Simulation summary

When an O–H defect pair (O(N)–Hᵢ) in wurtzite aluminum nitride [P6₃mc, No. 186] (defect charge 0, Cs point symmetry) is calculated with HSE06 at r2SCAN's lattice, the mean separation of the defect's hydrogen atom from 2 neighbouring aluminum atoms is 1.693 Å and the mean separation of the defect's oxygen atom from 2 neighbouring aluminum atoms is 1.873 Å.
We ran HSE06 at r2SCAN's lattice on a vacancy–H defect pair (V(O)–Hᵢ) in θ-alumina (defect charge -1, O site with coordination number 3, local symmetry Cs) and found that its mean separation of the defect's hydrogen atom from 2 neighbouring aluminum atoms is 1.600 Å.